Within r2SCAN, C migration by the interstitial mechanism in Ta4N3 in I4/mmm (on the way C takes a site of N and pushes that atom out, at the highest saddle for diffusion within the (001) plane, C next to 5 Ta, host N displaced off the lattice sites) (remark: rough, from a coarse k-mesh) is found to have a relaxation volume of 8.2 Å³.
The Zn–vacancy complex (Zn(Al)–V(O)) in sapphire (Al2O3) (lowest-energy configuration for each charge state) was studied in r2SCAN (remark: not checked against measurements), where its relaxation volume (charge +1, Fermi level at the valence band top) equals 5.6 Å³, its relaxation volume (charge +1, Fermi level at the conduction band bottom) equals 13.5 Å³, its slope of the formation energy with tensile biaxial strain in the (001) plane (charge +1, Fermi level at the valence band top) equals -70 meV/%, its slope of the formation energy with tensile strain under uniaxial stress along [100] (charge +1, Fermi level at the valence band top, minimum over orientations) equals -53 meV/% and its slope of the formation energy with tensile strain under uniaxial stress along [100] (charge +1, Fermi level at the valence band top, maximum over orientations) equals 20 meV/%.
O at an interstitial site (O(i)) in NbC in Fm-3m (energetically most favorable site, O dislodges C and takes its place, 6 Nb and 1 C around O, host C moved off regular sites) was studied in r2SCAN (remark: rough, from a coarse k-mesh), where its relaxation volume equals 9.1 Å³.
The F–Sn complex (F(N)–Sn(Ga)) in GaN (lowest-energy configuration for each charge state) was studied in HSE06 (remark: not checked against measurements), where its relaxation volume (charge +1, Fermi level at the valence band top) equals 11.2 Å³, its relaxation volume (charge +1, Fermi level at the conduction band bottom) equals 17.3 Å³, its slope of the formation energy with tensile biaxial strain in the (001) plane (charge +1, Fermi level at the valence band top) equals -243 meV/%, its slope of the formation energy with tensile strain under uniaxial stress along [100] (charge +1, Fermi level at the valence band top, minimum over orientations) equals -93 meV/% and its slope of the formation energy with tensile strain under uniaxial stress along [100] (charge +1, Fermi level at the valence band top, maximum over orientations) equals -62 meV/%.
Migration of the B interstitial in Mo2C in Pbcn (at the highest saddle for in-plane diffusion in (010), B coordinated by 1 C, host C displaced off lattice sites) was studied in r2SCAN (remark: rough, from a coarse k-mesh), where its relaxation volume equals 9.6 Å³.
Within DD-r2SCAN, the N–P complex (N(C)–P(C)) in 4H-SiC (lowest-energy configuration for each charge state) (remark: not checked against measurements) is found to have a relaxation volume (charge 0) of 10.6 Å³, a slope of the formation energy with tensile biaxial strain in the (001) plane (charge 0) of -313 meV/%, a slope of the formation energy with tensile strain under uniaxial stress along [100] (charge 0, minimum over orientations) of -140 meV/% and a slope of the formation energy with tensile strain under uniaxial stress along [100] (charge 0, maximum over orientations) of -93 meV/%.
The Al–Sn complex (Al(C)–Sn(C)) in C in Fd-3m (lowest-energy configuration for each charge state) was studied in r2SCAN, where its relaxation volume (charge +1, Fermi level at the valence band top) equals 22.7 Å³, its relaxation volume (charge +1, Fermi level at the conduction band bottom) equals 23.5 Å³, its slope of the formation energy with tensile biaxial strain in the (001) plane (charge +1, Fermi level at the valence band top) equals -1140 meV/%, its slope of the formation energy with tensile strain under uniaxial stress along [110] (charge +1, Fermi level at the valence band top, minimum over orientations) equals -707 meV/% and its slope of the formation energy with tensile strain under uniaxial stress along [110] (charge +1, Fermi level at the valence band top, maximum over orientations) equals -418 meV/%.
Ga on Zn's site next to Na on Zn's site in wurtzite ZnO in P63mc (in its lowest form at each charge) was studied in r2SCAN (remark: not checked against measurements), where its relaxation volume (charge 0) equals 4.4 Å³, its slope of the formation energy with tensile biaxial strain in the (001) plane (charge 0) equals -61 meV/%, its slope of the formation energy with tensile strain under uniaxial stress along [100] (charge 0, minimum over orientations) equals -23 meV/% and its slope of the formation energy with tensile strain under uniaxial stress along [100] (charge 0, maximum over orientations) equals -12 meV/%.
Within HSE06, As at an interstitial site (As(i)) in cubic Y2O3 (minimum-energy geometry along the jump path) (remark: not checked against measurements) is found to have a relaxation volume (charge +3, Fermi level at the valence band top) of 12.9 Å³ and a relaxation volume (charge +3, Fermi level at the conduction band bottom) of 26.8 Å³.
F on O's site next to Hf on Si's site in alpha-quartz SiO2 in P3221 (in its lowest form at each charge) was studied in HSE06 (remark: not checked against measurements), where its relaxation volume (charge -1, Fermi level at the valence band top) equals 31.9 Å³, its relaxation volume (charge -1, Fermi level at the conduction band bottom) equals 15.1 Å³, its slope of the formation energy with tensile biaxial strain in the (001) plane (charge -1, Fermi level at the valence band top) equals -125 meV/%, its slope of the formation energy with tensile strain under uniaxial stress along [100] (charge -1, Fermi level at the valence band top, minimum over orientations) equals -107 meV/% and its slope of the formation energy with tensile strain under uniaxial stress along [100] (charge -1, Fermi level at the valence band top, maximum over orientations) equals -11 meV/%.
Ag on Si's site next to interstitial H in diamond cubic Si in Fd-3m (in its lowest form at each charge) was studied in DD-r2SCAN (remark: the spin is unsure), where its relaxation volume (charge 0) equals 13.8 Å³, its slope of the formation energy with tensile biaxial strain in the (001) plane (charge 0) equals -108 meV/%, its slope of the formation energy with tensile strain under uniaxial stress along [110] (charge 0, minimum over orientations) equals -72 meV/% and its slope of the formation energy with tensile strain under uniaxial stress along [110] (charge 0, maximum over orientations) equals -29 meV/%.
Within r2SCAN, a substitutional technetium impurity at the gallium site in zinc blende gallium(III) phosphide in F-43m (ground-state structure at each charge state q) (remark: not checked against measurements) is found to have a relaxation volume (charge -1, Fermi level at the valence band top) of -2.3 Å³, a relaxation volume (charge -1, Fermi level at the conduction band bottom) of 0.7 Å³, a slope of the formation energy with tensile biaxial strain in the (001) plane (charge -1, Fermi level at the valence band top) of 15 meV/%, a slope of the formation energy with tensile strain under uniaxial stress along [110] (charge -1, Fermi level at the valence band top, minimum over orientations) of -8 meV/% and a slope of the formation energy with tensile strain under uniaxial stress along [110] (charge -1, Fermi level at the valence band top, maximum over orientations) of 23 meV/%.
Within HSE06, the Sn–vacancy complex (Sn(In)–V(P)) in InP (lowest-energy configuration for each charge state) is found to have a relaxation volume (charge 0) of -13.3 Å³, a slope of the formation energy with tensile biaxial strain in the (001) plane (charge 0, minimum over orientations) of 9 meV/%, a slope of the formation energy with tensile biaxial strain in the (001) plane (charge 0, maximum over orientations) of 142 meV/%, a slope of the formation energy with tensile strain under uniaxial stress along [110] (charge 0, minimum over orientations) of -21 meV/% and a slope of the formation energy with tensile strain under uniaxial stress along [110] (charge 0, maximum over orientations) of 124 meV/%.
Within r2SCAN, migration of the Br interstitial in Ti2N in P42/mnm (highest TS for 3D diffusion, Br coordination: 6 Ti + 3 N, off-lattice host N) (remark: rough, from a coarse k-mesh) is found to have a relaxation volume of 22.6 Å³.
Within r2SCAN, the Ti–Zn complex (Ti(Ga)–Zn(Ga)) in beta-Ga2O3 in C2/m (lowest-energy configuration for each charge state) (remark: not checked against measurements) is found to have a relaxation volume (charge +1, Fermi level at the valence band top) of 4.4 Å³ and a relaxation volume (charge +1, Fermi level at the conduction band bottom) of 11.6 Å³.
O bound to the N vacancy in Ti2CN in I41/amd (O coordinated by 6 Ti) was studied in r2SCAN (remark: rough, from a coarse k-mesh), where its relaxation volume equals 0.8 Å³.
Within r2SCAN, interstitial Ag in alpha-quartz GeO2 in P3121 (in the lowest form on its migration path) (remark: not checked against measurements) is found to have a relaxation volume (charge +1, Fermi level at the valence band top) of 18.5 Å³ and a relaxation volume (charge +1, Fermi level at the conduction band bottom) of 25.2 Å³.
The N–W complex (N(O)–W(In)) in bixbyite In2O3 (lowest-energy configuration for each charge state) was studied in HSE06 (remark: not checked against measurements), where its relaxation volume (charge +2, Fermi level at the valence band top) equals -1.5 Å³, its relaxation volume (charge +2, Fermi level at the conduction band bottom) equals 10.4 Å³, its slope of the formation energy with tensile biaxial strain in the (001) plane (charge +2, Fermi level at the valence band top, minimum over orientations) equals 3 meV/%, its slope of the formation energy with tensile biaxial strain in the (001) plane (charge +2, Fermi level at the valence band top, maximum over orientations) equals 26 meV/%, its slope of the formation energy with tensile strain under uniaxial stress along [110] (charge +2, Fermi level at the valence band top, minimum over orientations) equals -17 meV/% and its slope of the formation energy with tensile strain under uniaxial stress along [110] (charge +2, Fermi level at the valence band top, maximum over orientations) equals 19 meV/%.
O bound to the Ti vacancy in TiTaN2 in I41/amd (O next to 1 Ti, 2 Ta and 3 N) was studied in r2SCAN (remark: the real crystal is probably full of vacancies, unlike this ideal one; rough, from a coarse k-mesh), where its relaxation volume equals 4.7 Å³.
Vanadium at an interstitial site in rhombohedral LaAlO3 in R-3c (minimum-energy geometry along the jump path) was studied in r2SCAN (remark: rough, as the host's stress is far from linear; a rival form or path lies close; not checked against measurements), where its relaxation volume (charge +2, Fermi level at the valence band top) equals 19.1 Å³ and its relaxation volume (charge +2, Fermi level at the conduction band bottom) equals 17.2 Å³.
Within HSE06, the Cl–Ta complex (Cl(O)–Ta(Zr)) in monoclinic ZrO2 in P21/c (lowest-energy configuration for each charge state) (remark: not checked against measurements) is found to have a relaxation volume (charge +1, Fermi level at the valence band top) of 2.3 Å³ and a relaxation volume (charge +1, Fermi level at the conduction band bottom) of 1.8 Å³.
The As–Bi complex (As(Ge)–Bi(Ge)) in Ge (lowest-energy configuration for each charge state) was studied in HSE06, where its relaxation volume (charge 0) equals 16.2 Å³, its slope of the formation energy with tensile biaxial strain in the (001) plane (charge 0) equals -96 meV/%, its slope of the formation energy with tensile strain under uniaxial stress along [110] (charge 0, minimum over orientations) equals -62 meV/% and its slope of the formation energy with tensile strain under uniaxial stress along [110] (charge 0, maximum over orientations) equals -31 meV/%.
Within HSE06, Ni at an interstitial site (Ni(i)) in wurtzite BeO (minimum-energy geometry along the jump path) (remark: a rival form or path lies close; not checked against measurements) is found to have a relaxation volume (charge 0) of 17.0 Å³.
Within r2SCAN, a Ga vacancy (V(Ga)) in GaSb (lowest-energy configuration for each charge state) (remark: the spin is unsure; not checked against measurements) is found to have a relaxation volume (charge -1, Fermi level at the valence band top) of -22.6 Å³, a relaxation volume (charge -1, Fermi level at the conduction band bottom) of -45.2 Å³, a slope of the formation energy with tensile biaxial strain in the (001) plane (charge -1, Fermi level at the valence band top) of 87 meV/%, a slope of the formation energy with tensile strain under uniaxial stress along [110] (charge -1, Fermi level at the valence band top, minimum over orientations) of 20 meV/% and a slope of the formation energy with tensile strain under uniaxial stress along [110] (charge -1, Fermi level at the valence band top, maximum over orientations) of 65 meV/%.